When FePt5Ag2 (I4/mmm, No. 139) is calculated with r2SCAN + SOC, the orbital moments (spins along c, Fe) is 0.052 μB and the orbital moments (spins along [110], Fe) is 0.057 μB.

When FeNi2Cu (I4/mmm, No. 139) is calculated with r2SCAN + SOC, the orbital moments (spins along c, Fe) is 0.055 μB and the orbital moments (spins along a, Fe) is 0.053 μB.

When Ni4FeS4 (I-42m, No. 121) is calculated with r2SCAN + SOC, the orbital moments (spins along c, Fe) is 0.017 μB and the orbital moments (spins along a, Fe) is 0.019 μB.

We ran r2SCAN + SOC on NbVPt6 (P4/mmm) and found that its orbital moments (spins along c, Nb) is -0.034 μB and its orbital moments (spins along a, Nb) is -0.019 μB.

We ran r2SCAN + SOC on MnPd15Au4 (P4/mmm, No. 123) and found that its orbital moments (spins along c, Mn) is 0.014 μB and its orbital moments (spins along a, Mn) is 0.015 μB.

We ran r2SCAN + SOC on Mn2Pd3Pt2 (C2/m, No. 12) and found that its orbital moments (spins along [1 0 −0.40], Mn) is 0.029 μB and its orbital moments (spins along b, Mn) is 0.026 μB.

We ran r2SCAN + SOC on ZrFe4Ge2 (Pnnm, No. 58) and found that its orbital moments (spins along a, Zr) is -0.015 μB and its orbital moments (spins along b, Zr) is -0.014 μB.

We ran r2SCAN + SOC on Fe2Co5Ge (Pbam) and found that its orbital moments (spins along b, Fe) is 0.051 μB and its orbital moments (spins along c, Fe) is 0.049 μB.

We ran r2SCAN + SOC on Ta2MnPt9 (P4/mmm, No. 123) and found that its orbital moments (spins along a, Mn) is 0.028 μB and its orbital moments (spins along c, Mn) is 0.034 μB.

We ran r2SCAN + SOC on Y2Fe3Co (R-3m) and found that its orbital moments (spins along c, Y) is -0.009 μB, its orbital moments (spins along c, Fe) is 0.050 μB and its orbital moments (spins along a, Fe) is 0.050 μB.

When VCoPt (Cmcm, No. 63) is calculated with r2SCAN + SOC, the orbital moments (spins along b, V) is 0.009 μB, the orbital moments (spins along b, Pt) is 0.018 μB, the orbital moments (spins along c, Co) is 0.059 μB and the orbital moments (spins along c, Pt) is 0.013 μB.

When ZrCo2Pd (P4/mmm, No. 123) is calculated with r2SCAN + SOC, the orbital moments (spins along c, Zr) is 0.000 μB and the orbital moments (spins along a, Zr) is -0.011 μB.

When FeRu4Ga3 (I4/mmm, No. 139) is calculated with r2SCAN + SOC, the orbital moments (spins along [0 1 −0.32], Fe) is 0.056 μB, the orbital moments (spins along [0 1 −0.32], Ru) is -0.007 μB, the orbital moments (spins along [0 1 0.38], Fe) is 0.057 μB and the orbital moments (spins along [0 1 0.38], Ru) is -0.008 μB.

We ran r2SCAN + SOC on Mn(CO3)(SO4) (P21/m) and found that its orbital moments (spins along [1 0 0.15], Mn) is -0.018 μB and its orbital moments (spins along [−0.21 0 1], Mn) is -0.015 μB.

We ran r2SCAN + SOC on Cr2Pd9In (P4/mmm, No. 123) and found that its orbital moments (spins along c, Cr) is 0.017 μB and its orbital moments (spins along a, Cr) is 0.016 μB.

We ran r2SCAN + SOC on Fe6Rh5Ir (Immm, No. 71) and found that its orbital moments (spins along a, Ir) is 0.141 μB and its orbital moments (spins along c, Ir) is 0.141 μB.

We ran r2SCAN + SOC on NiRu (Pmmn, No. 59) and found that its orbital moments (spins along c, Ni) is 0.028 μB, its orbital moments (spins along c, Ru) is 0.008 μB, its orbital moments (spins along a, Ni) is 0.022 μB and its orbital moments (spins along a, Ru) is 0.004 μB.

We ran r2SCAN + SOC on Na3AlCr2S6 (C2/m, No. 12) and found that its orbital moments (spins along a, Cr) is -0.017 μB and its orbital moments (spins along b, Cr) is -0.017 μB.

When Fe6ZnGe (P-6m2, No. 187) is calculated with r2SCAN + SOC, the orbital moments (spins along c, Zn) is -0.002 μB and the orbital moments (spins along a, Zn) is -0.003 μB.

We ran r2SCAN + SOC on manganese aluminum (Pnma, No. 62) and found that its orbital moments (spins along b, Mn) is 0.016 μB and its orbital moments (spins along a, Mn) is 0.014 μB.

We ran r2SCAN + SOC on rutile MnF2 (P42/mnm) and found that its orbital moments (spins along c, Mn) is 0.002 μB and its orbital moments (spins along a, Mn) is 0.002 μB.

We ran r2SCAN + SOC on Fe5Pt (Cmmm, No. 65) and found that its orbital moments (spins along b, Pt) is 0.119 μB and its orbital moments (spins along c, Pt) is 0.128 μB.

When TiHg2Cd (P4/mmm, No. 123) is calculated with r2SCAN + SOC, the orbital moments (spins along c, Ti) is -0.088 μB, the orbital moments (spins along c, Hg) is 0.010 μB, the orbital moments (spins along [110], Ti) is -0.120 μB and the orbital moments (spins along [110], Hg) is 0.007 μB.

We ran r2SCAN + SOC on CaFeNiAs2 (I-4m2, No. 119) and found that its orbital moments (spins along c, Fe) is 0.049 μB, its orbital moments (spins along [110], Fe) is 0.061 μB and its orbital moments (spins along [110], Ni) is -0.006 μB.

When Ca2CrTaO6 (P2_1/c, No. 14) is calculated with r2SCAN + SOC, the orbital moments (spins along [1 0 −0.19], Cr) is -0.031 μB.

We ran r2SCAN + SOC on HfTiMnCo (P4mm, No. 99) and found that its orbital moments (spins along [110], Mn) is 0.000 μB and its orbital moments (spins along [110], Co) is 0.045 μB.

We ran r2SCAN + SOC on Ni6IrPd (P4/mmm, No. 123) and found that its orbital moments (spins along c, Ir) is 0.176 μB, its orbital moments (spins along c, Pd) is 0.027 μB, its orbital moments (spins along a, Ir) is 0.168 μB and its orbital moments (spins along a, Pd) is 0.020 μB.

When RhPd8Cu2 (C2/m, No. 12) is calculated with r2SCAN + SOC, the orbital moments (spins along [1 0 −0.47], Rh) is 0.101 μB, the orbital moments (spins along [1 0 −0.47], Cu) is 0.004 μB and the orbital moments (spins along b, Rh) is 0.085 μB.

When BaFe2Al3 (Cmcm, No. 63) is calculated with r2SCAN + SOC, the orbital moments (spins along a, Fe) is 0.060 μB and the orbital moments (spins along b, Fe) is 0.064 μB.

We ran r2SCAN + SOC on FeRh12Pt3 (P4/mmm, No. 123) and found that its orbital moments (spins along c, Fe) is 0.039 μB and its orbital moments (spins along [110], Fe) is 0.047 μB.

When Sc2Co3Sn (P6_3/mmc, No. 194) is calculated with r2SCAN + SOC, the orbital moments (spins along c, Sc) is -0.008 μB and the orbital moments (spins along a, Sc) is -0.019 μB.

We ran r2SCAN + SOC on Y2CoAl3 (P6_3/mmc, No. 194) and found that its orbital moments (spins along c, Y) is -0.002 μB and its orbital moments (spins along a, Y) is 0.002 μB.